Calculated properties

When a surface Co atom (bonded to 9 Co, and to Mo of the adsorbate; 0.1 Å below the adsorbate-free surface's top heavy atom) beside intact adsorbed MoO2Cl2 on uncovered (0001) face of cobalt (adsorbed at a surface density of 1.19 × 10¹⁴ per cm²) is calculated with RPBE ΔSCF on r2SCAN+rVV10 geometries (remark: its lab check passed, but had no case like this; partly dissociated, with a bond stretched by over 18%; at best metastable, as a reacted form is lower; about the mean of a spin-split line), the core-level Co 2p3/2 binding-energy shift (relative to the substrate's own line) is -0.01 eV.